Ag2CdGeCl6 in #146 by r²SCAN+rVV10+SOC => formation enthalpy -0.94 eV per atom
LaTi2AlC in #123 by DFT (PBEsol) => formation enthalpy -0.15 eV per atom
Ta2TiWSi4 in #25 by HISS => computed bandgap 0.00 eV
NbRu3Al2 in Cmmm by DFT (PBEsol) => longitudinal sound speed in the polycrystalline material 6.601 km/s, speed of sound (shear waves, polycrystal) 3.586 km/s, elastic Debye temperature θ_D 494.4 K
CsRbCd2P2 in #99 by PET-MAD-S 1.6 (machine-learned potential) => G_VRH 15.80 GPa, modulus of elasticity (Hill average) 38.92 GPa, single-crystal elastic constant C11 58.63 GPa, single-crystal elastic constant C12 10.13 GPa, single-crystal elastic constant C13 14.51 GPa, single-crystal elastic constant C33 30.11 GPa
Rb3CuI2 in #71, under biaxial strain of +0.5% in the (001) plane by r2SCAN meta-GGA => strain energy 0.138 meV per atom, mean biaxial stress (tension positive) 0.088 GPa
TiVSi in #129, uniaxial strain ∥ [100]: +2%, transverse dimensions constant by r2SCAN meta-GGA => electronic density of states near the Fermi level (within about 0.2 eV) 0.529 states/eV per atom, strain energy 3.287 meV per atom, uniaxial stress (tension positive) 3.511 GPa
In4Al3P4Sb3 in #160 by HSE06 hybrid DFT => computed E_g (direct) 0.271 eV
InMnSn in #129 by rev-vdW-DF2 => electronic density of states near the Fermi level (within about 0.4 eV) 0.647 states/eV per atom, DOS spin polarization near E_F -32.59 %, max. atomic spin moment m_s 3.259 Bohr magnetons
TiPd7 in #225, under biaxial strain of -1.5% in the (001) plane by r2SCAN meta-GGA => computed bandgap 0.00 eV
TiRhGa in P63/mmc by DFT (PBEsol) => lowest Γ-point phonon frequency excluding acoustic modes (imaginary reported as negative) 59.32 cm⁻¹, ρ_ab (phonon-limited, 300 K) 27.16 μΩ cm, phonon-limited resistivity along the c axis at 300 K 17.84 μΩ cm, λ 0.465, electronic MFP λ_e (T = 300 K) 4.716 nm
Zr2TaSiC4 in #156 by HSE06 hybrid DFT => electronic density of states near the Fermi level (within about 0.2 eV) 0.370 states/eV per atom, G_VRH 58.79 GPa, modulus of elasticity (Hill average) 158.4 GPa, single-crystal elastic constant C11 268.4 GPa, single-crystal elastic constant C12 118.0 GPa, single-crystal elastic constant C13 119.5 GPa